{"formula": "SiF* + H* → HF* + Si* step on the Si-terminated (112) facet of tetragonal WSi2", "xc": "harmonic transition-state theory on optB88-vdW//rev-vdW-DF2", "remark": "the same calculation in rev-vdW-DF2 missed its lab check on barriers; the surface itself rearranges", "log10 of the forward rate constant in s⁻¹ at 200 °C, per site at unit coverages": -7.2, "log10 of the forward rate constant in s⁻¹ at 300 °C, per site at unit coverages": -3.6, "log10 of the forward rate constant in s⁻¹ at 400 °C, per site at unit coverages": -1.1}
{"formula": "gaseous TaF⁺", "case": "quartet, cation of: tantalum monofluoride", "xc": "ωB97M-V//ωB97X-D3(BJ)", "remark": "the doublet is spin-contaminated, so the true gap may differ much", "relative electronic energy of the doublet state (quartet = 0) [eV]": 0.29}
{"formula": "formation of cyclo[CCCCHCHCH]* and H* from cyclo[CCCHCHCHCH]* on the Rh(211) facet", "xc": "rev-vdW-DF2", "remark": "this method missed its lab check", "activation energy (E_a) relative to the adsorbed reactant state [eV]": 0.93}
{"formula": "zirconium iridium silicide ZrIrSi", "sg": "Pnma", "case": "after r2SCAN structural relaxation, unit cell with b < a < c", "xc": "r2SCAN + SOC", "specific Sharvin conductance, (001) plane [×10¹⁵ S/m²]": 0.395, "specific Sharvin conductance, (100) plane [×10¹⁵ S/m²]": 0.309, "specific Sharvin conductance, (010) plane [×10¹⁵ S/m²]": 0.401, "specific Sharvin conductance, (110) plane [×10¹⁵ S/m²]": 0.365, "specific Sharvin conductance, (101) plane [×10¹⁵ S/m²]": 0.378, "specific Sharvin conductance, (011) plane [×10¹⁵ S/m²]": 0.414}